formula & symmetry & case & method & remark & result & measured \\
\hline
HfZrSSe3 & P2/m & Cl substituting for Se (site 2 of 3), 1 in 12 & HSE06+D3(BJ) & - & calculated width of the largest electronic gap close to E$_F$ 1.020 eV; calculated HOMO-LUMO gap 0.000 eV & - \\
w-BN & P63mc & Cr substituting for B, 1 in 24 & DD-RSH-CAM & doubtful & calculated width of the largest electronic gap close to E$_F$ 4.453 eV & undoped BN (hexagonal, P63/mmc): band gap = 6.4 eV (approximate) \\
Mg2SiO4 & Cmc21 & Ni substituting for Si, 1 in 6 & HSEsol & doubtful: the cell isn't fully relaxed & calculated width of the largest electronic gap close to E$_F$ 3.564 eV; calculated HOMO-LUMO gap 2.661 eV & undoped Mg2SiO4 (forsterite, Pnma): band gap = 8.7 eV (300 K, normal-incidence specular reflectance) \\
monoclinic Mg$_3$Cd$_2$Zn$_3$O$_8$ & Cm & - & RS-DDH & - & calculated width of the largest electronic gap close to E$_F$ 2.828 eV; calculated HOMO-LUMO gap 2.828 eV & - \\